First-principles data

When the monolayer zirconium diselenide/cadmium(10-10) interface is calculated with r2SCAN+rVV10, the change of vacuum level on adding the sheet is 0.945 eV.